Calculated properties

| compound | system | functional | remark | defect transition level above the valence band of Si0.75Ge0.25 for charge +2 → +1, without lattice relaxation after the transition [eV] | Franck-Condon shift in the final state of the +2 → +1 charge transition [eV] | mass-weighted structural difference between the equilibrium geometries in charge states +2 and +1 [amu^½ Å] |
|---|---|---|---|---|---|---|
| V_Si near the SiO2/Si0.75Ge0.25(001) interface (Si0.75Ge0.25 strain-relaxed) | 1.2 Å into the Si0.75Ge0.25 from interface 1, at a site bonded to 1 Ge + 1 O + 2 Si | HSE06 hybrid DFT | one site in one model; one charge is only metastable; includes a wider rearrangement of the stack; the carrier is trapped on other atoms nearby; its rebonding leaves an atom further out short of a bond; this method missed its lab check; includes rebonding | 0.65 | 1.99 | 26.0 |